{"compound": "Ca₂CeHfP₄", "space_group": "P2/m", "method": "DFT-r2SCAN", "closest Hf–P contact distance [Å]": 2.67, "closest Ce–P contact distance [Å]": 2.80, "closest Ca–P contact distance [Å]": 2.87}
{"compound": "LiHfO(PO₄)", "space_group": "C2/c", "method": "DFT-r2SCAN", "closest P–O contact distance [Å]": 1.53, "closest Li–O contact distance [Å]": 1.84, "closest Hf–O contact distance [Å]": 2.00}
{"compound": "CaPtO₃", "space_group": "Pnma", "method": "DFT-r2SCAN", "closest Pt–O contact distance [Å]": 2.03, "closest Ca–O contact distance [Å]": 2.26}
{"compound": "VMnNi14", "space_group": "P4/mmm", "method": "DFT-r2SCAN", "d_NN(Ni–Ni) [Å]": 2.46, "closest Mn–Ni contact distance [Å]": 2.48, "closest V–Ni contact distance [Å]": 2.48}
{"compound": "BaZnMn₂F₈", "space_group": "P2/m", "method": "r2SCAN+U", "closest Zn–F contact distance [Å]": 2.02, "closest Mn–F contact distance [Å]": 2.07, "closest Ba–F contact distance [Å]": 2.54}
{"compound": "HfNi4Zn8", "space_group": "I4/mmm", "method": "DFT-r2SCAN", "closest Ni–Zn contact distance [Å]": 2.44, "closest Hf–Zn contact distance [Å]": 2.83}
{"compound": "PrGdOs₂P₂O₂", "space_group": "P4mm", "method": "DFT-r2SCAN", "closest Gd–O contact distance [Å]": 2.28, "closest Os–P contact distance [Å]": 2.33, "closest Pr–O contact distance [Å]": 2.36}
{"compound": "Ca5Ga2Bi", "space_group": "I4/mcm", "method": "DFT-r2SCAN", "d_NN(Ga–Ga) [Å]": 2.59, "closest Ca–Ga contact distance [Å]": 3.10, "closest Ca–Bi contact distance [Å]": 3.43}
{"compound": "Li₃BiO₄", "space_group": "P4₂/mnm", "method": "DFT-r2SCAN", "closest Bi–O contact distance [Å]": 2.03, "closest Li–O contact distance [Å]": 2.05}
{"compound": "Pd₇InSe₂", "space_group": "I4/mmm", "method": "DFT-r2SCAN", "closest Pd–Se contact distance [Å]": 2.55, "closest Pd–In contact distance [Å]": 2.82, "d_NN(Pd–Pd) [Å]": 2.82}
{"compound": "FeMo₂S₄", "space_group": "C2/c", "method": "DFT-r2SCAN", "closest Mo–S contact distance [Å]": 2.35, "closest Fe–S contact distance [Å]": 2.39}
{"compound": "Pd₈In₂S", "space_group": "P4/mmm", "method": "DFT-r2SCAN", "closest Pd–S contact distance [Å]": 2.46, "closest Pd–In contact distance [Å]": 2.81}